Simulation summary

PBEsol on r2SCAN geometries predicts that the model's 5 O atoms bonded to two Hf in the amorphous HfO2 in a stack of W(110)/amorphous HfO2/W(110) stack (remark: atoms' shifts narrowly missed their lab check; one small model of the interface; the stack has a lower, rebuilt form; the shift's zero is unsure by a few tenths of an eV) has a mean O 1s initial-state CLS with respect to the average line position 3–5.5 Å from the metal in a-HfO2 of -0.43 eV, a minimum O 1s initial-state CLS with respect to the average line position 3–5.5 Å from the metal in a-HfO2 of -0.67 eV and an O 1s ΔBE (initial state, max) vs. the a-HfO2 average at 3–5.5 Å from the metal of -0.20 eV.

DFT (r2SCAN) predicts that the 14 O atoms (those within 4 Å of the defect) at an O vacancy (charge +2; the missing O was bonded to 1 Ga and 2 Zn; nearest metals Zn at 1.9 Å, Ga at 2.1 Å, Zn at 2.6 Å, Zn at 2.8 Å and Zn at 3.3 Å) in amorphous InGaZnO4 (remark: not checked against measurements; a learned potential made the glass; without the cell's charged background, about 0.2 eV higher per unit of positive charge) has an average initial-state O 1s core-level binding energy shift relative to the same atoms in the defect-free structure of 0.16 eV.